First-principles data

Q: What does hybrid DFT (HSE06) give for Cd replacing Ga neighboring interstitial F in GaN (gallium(III) nitride) (charge -1, spin 1/2, about C1 symmetry, nucleus: Ga with 4 N at 1.96 to 2.02 Å and 1 F at 1.99 Å, 2.02 Å from the atom with the most spin)?
A: The ⁶⁹Ga quadrupole coupling constant is 18.1 MHz, the η$_{EFG}$ is 0.42, the spin-up minus spin-down electron count in the atom's Voronoi cell is -0.005 electrons, the N$_s$↑ − N$_s$↓ in the atom's PAW sphere is -0.004 electrons, the p-orbital spin population in the atom's PAW sphere is -0.008 electrons and the d contribution to the site's PAW-sphere spin magnetisation is 0.003 electrons.